{"formula": "NbTaK2O6", "sg": "Fm-3m, cubic", "case": "Ru_{Ta} defect, 1 in 4", "xc": "r2SCAN+rVV10", "calculated HOMO-LUMO energy gap ΔE_HL [eV]": 0.873}
{"formula": "In5P2AsSb2", "sg": "Cm, monoclinic", "case": "Vac_{In}⁰ defect (next to 1 P and 3 Sb), 30-atom cell", "xc": "HSE06+D3(BJ)-ATM", "calculated HOMO-LUMO energy gap ΔE_HL [eV]": 0.000}
{"formula": "CdCr2Se4", "sg": "I41/amd", "case": "Ti substituting for Cr, 1 in 8", "xc": "PBE0", "calculated HOMO-LUMO energy gap ΔE_HL [eV]": 1.822, "net spin magnetisation per cell [Bohr magnetons]": 22, "maximum local spin moment [Bohr magnetons]": 3.251}
{"formula": "Ge2SiC3", "sg": "Cm", "xc": "DFT-PBE", "calculated HOMO-LUMO energy gap ΔE_HL [eV]": 0.046}
{"formula": "AlGaIn2As4", "sg": "R3m, rhombohedral", "case": "Hg_{Ga} defect, 1 in 4", "xc": "DFT-PBEsol", "calculated HOMO-LUMO energy gap ΔE_HL [eV]": 0.000}
{"formula": "In3GaTeSe3", "sg": "P3m1", "case": "Bi substituting for Te, 1 in 4", "xc": "PBE+D3(BJ)", "remark": "doubtful: the moment doesn't fit the electron count, so bands are partly filled on this k-mesh", "calculated HOMO-LUMO energy gap ΔE_HL [eV]": 0.000}
{"formula": "Ge2Si", "sg": "P21/m, monoclinic", "xc": "rVV10", "calculated HOMO-LUMO energy gap ΔE_HL [eV]": 0.000}
{"formula": "CdO", "sg": "P42/mnm, tetragonal", "case": "Al_{Cd} defect, 1 in 16", "xc": "DFT-PBEsol", "calculated HOMO-LUMO energy gap ΔE_HL [eV]": 0.000}
{"formula": "Al2InSb2As", "sg": "P3m1, trigonal", "case": "Sn_{Sb} defect (next to 4 Al), 1 in 8", "xc": "DFT (LDA)", "calculated HOMO-LUMO energy gap ΔE_HL [eV]": 0.000}
{"formula": "SnGe4SeTe4", "sg": "Cm", "case": "neutral Te vacancy (site 2 of 4), 30-atom cell", "xc": "DFT-PBEsol", "calculated HOMO-LUMO energy gap ΔE_HL [eV]": 0.000}
{"formula": "SnCdCu2O4", "sg": "C2/m, monoclinic", "xc": "DFT-PBEsol", "calculated HOMO-LUMO energy gap ΔE_HL [eV]": 0.104}
{"formula": "GeSiO4", "sg": "C2", "case": "N substituting for O (site 2 of 5), 12.5% N", "xc": "DFT-HSE06", "calculated HOMO-LUMO energy gap ΔE_HL [eV]": 2.945, "net spin magnetisation per cell [Bohr magnetons]": 1, "maximum local spin moment [Bohr magnetons]": 0.577}
{"formula": "SeS2", "sg": "C2", "case": "neutral Li interstitial, 24-atom cell", "xc": "HSE06@PBE", "calculated HOMO-LUMO energy gap ΔE_HL [eV]": 0.798, "net spin magnetisation per cell [Bohr magnetons]": 1, "maximum local spin moment [Bohr magnetons]": 0.195}
{"formula": "Pb3S2Se", "sg": "P-3m1, trigonal", "case": "In_{Pb} defect (next to 6 S), 1 in 12", "xc": "DFT-PBEsol", "calculated HOMO-LUMO energy gap ΔE_HL [eV]": 0.000}
{"formula": "ordered ZnS0.8Te0.2", "sg": "Cm, monoclinic", "xc": "DFT-PBEsol", "calculated HOMO-LUMO energy gap ΔE_HL [eV]": 0.137}
{"formula": "Au2O", "sg": "Pn-3m", "case": "neutral Au interstitial, 24-atom cell", "xc": "DFT-r2SCAN", "calculated HOMO-LUMO energy gap ΔE_HL [eV]": 0.000}